When Ta diffusion along the coincidence interface of Rh(111) with N-terminated TiN(111) (matched at 16:13 surface cells, rotated by 13.9°, TiN strained by -0.4% and -0.4%) is calculated with DFT (r2SCAN) (remark: this method missed its lab check; an idealized interface), the activation energy Q for diffusion parallel to [-101], incl. any defect formation is 2.74 eV, the activation energy Q for diffusion parallel to [1-21], incl. any defect formation is 2.74 eV, the minimum activation energy over directions, referenced to bulk diffusion is -0.97 eV and the lowest grain-boundary diffusion activation energy relative to bulk, including the segregation energy is -1.93 eV.
When Re diffusion in bulk bcc W is calculated with DFT-PBEsol (remark: the same calculation in r2SCAN missed its lab check), the activation energy for diffusion (including any defect formation energy) is 4.94 eV.
We ran r2SCAN+rVV10 on Co diffusion along the coincidence interface of Cu(111) with two sheets of graphene (12:13 surface unit cell match, twist angle 16.1°, graphene strain -1.5% and -1.5%) (remark: the same calculation in r2SCAN missed its lab check; an idealized interface) and found that its activation energy Q for diffusion parallel to [-101], incl. any defect formation is 1.17 eV, its activation energy Q for diffusion parallel to [1-21], incl. any defect formation is 1.17 eV, its minimum activation energy over directions, referenced to bulk diffusion is -0.94 eV and its lowest grain-boundary diffusion activation energy relative to bulk, including the segregation energy is -0.93 eV.
We ran RPBE on Cu diffusion along the Σ5 twist grain boundary on the (001) plane of fcc Rh (remark: the same calculation in r2SCAN missed its lab check) and found that its activation energy Q for diffusion parallel to [310], incl. any defect formation is 1.62 eV and its activation energy Q for diffusion parallel to [-130], incl. any defect formation is 1.62 eV.
We ran DFT (r2SCAN) on H grain-boundary diffusion in bcc Mo, Σ9 (221)/[1-10] symmetric tilt boundary (remark: this method missed its lab check) and found that its activation energy Q for diffusion parallel to [1-10], incl. any defect formation is 0.51 eV, its activation energy Q for diffusion parallel to [11-4], incl. any defect formation is 0.72 eV, its minimum activation energy over directions, referenced to bulk diffusion is 0.34 eV and its lowest grain-boundary diffusion activation energy relative to bulk, including the segregation energy is -0.55 eV.
We ran DFT (r2SCAN) on Mo diffusion in bulk hcp Ru (remark: this method missed its lab check) and found that its activation energy for diffusion (including any defect formation energy) is 5.26 eV.
When P diffusion along the Σ11 (113)[1-10] symmetric tilt grain boundary in fcc Cu is calculated with RPBE (remark: the same calculation in r2SCAN missed its lab check), the activation energy Q for diffusion parallel to [1-10], incl. any defect formation is 1.16 eV, the activation energy Q for diffusion parallel to [33-2], incl. any defect formation is 1.35 eV, the minimum activation energy over directions, referenced to bulk diffusion is -0.13 eV and the lowest grain-boundary diffusion activation energy relative to bulk, including the segregation energy is -0.33 eV.
We ran RPBE on Cl transport along the Σ11 (113)/[1-10] symmetric tilt grain boundary in face-centred cubic Au (remark: the same calculation in r2SCAN missed its lab check) and found that its activation energy Q for diffusion parallel to [1-10], incl. any defect formation is 0.72 eV, its activation energy Q for diffusion parallel to [33-2], incl. any defect formation is 0.91 eV, its minimum activation energy over directions, referenced to bulk diffusion is 0.04 eV and its lowest grain-boundary diffusion activation energy relative to bulk, including the segregation energy is -0.29 eV.
We ran DFT (r2SCAN) on Mo diffusion along the coincidence interface of Ru(0001) with Si-terminated 3C-SiC(111) (4:3 surface unit cells, twist angle 30°, in-plane strain in SiC of 1.4% and 1.4%) (remark: this method missed its lab check; an idealized interface) and found that its activation energy Q for diffusion parallel to [2-1-10], incl. any defect formation is 4.45 eV, its activation energy Q for diffusion parallel to [01-10], incl. any defect formation is 4.45 eV, its minimum activation energy over directions, referenced to bulk diffusion is -0.81 eV and its lowest grain-boundary diffusion activation energy relative to bulk, including the segregation energy is -1.24 eV.
We ran RPBE on Zr diffusion in the Ir bulk (remark: the same calculation in r2SCAN missed its lab check) and found that its activation energy for diffusion (including any defect formation energy) is 3.85 eV.
We ran RPBE+D4 on O diffusion along the metastable form of the coincidence interface of Mo(110) with two sheets of graphene (16:22 surface unit cell match, twist angle 6.2°, graphene strain -0.1% and -2.6%) (remark: the same calculation in r2SCAN missed its lab check; an idealized interface; its electronic state is unsure; its dispersion energy is unsure; some host atoms leave their sites in the lowest form; the clean interface may be only metastable) and found that its activation energy Q for diffusion parallel to [-111], incl. any defect formation is 1.58 eV and its activation energy Q for diffusion parallel to [1-12], incl. any defect formation is 1.58 eV.
When N diffusion along the coincidence interface of Mo(110) with N-terminated wurtzite AlN(000-1) (6:5 surface unit cells, twist angle 19.5°, in-plane strain in AlN of 1.4% and -0.6%) is calculated with RPBE (remark: the same calculation in r2SCAN missed its lab check; an idealized interface), the activation energy Q for diffusion parallel to [-111], incl. any defect formation is 1.78 eV, the activation energy Q for diffusion parallel to [1-12], incl. any defect formation is 1.84 eV, the minimum activation energy over directions, referenced to bulk diffusion is 1.10 eV and the lowest grain-boundary diffusion activation energy relative to bulk, including the segregation energy is -0.39 eV.
We ran RPBE on Sn diffusion along the coincidence interface between Cu (111) and the O-terminated (0001) face of α-quartz SiO2 (4:1 surface unit cells, twist angle 0°, in-plane strain in SiO2 of 2.8% and 2.8%) (remark: the same calculation in r2SCAN missed its lab check; an idealized interface) and found that its activation energy Q for diffusion parallel to [-101], incl. any defect formation is 1.18 eV, its activation energy Q for diffusion parallel to [1-21], incl. any defect formation is 1.18 eV, its minimum activation energy over directions, referenced to bulk diffusion is -0.28 eV and its lowest grain-boundary diffusion activation energy relative to bulk, including the segregation energy is -0.82 eV.
We ran DFT (r2SCAN) on Zn diffusion along the coincidence interface of Cu(111) with Ti(0001) (matched at 4:3 surface cells, rotated by 30°, Ti strained by -0.6% and -0.6%) (remark: this method missed its lab check; an idealized interface) and found that its activation energy Q for diffusion parallel to [-101], incl. any defect formation is 1.43 eV and its activation energy Q for diffusion parallel to [1-21], incl. any defect formation is 1.43 eV.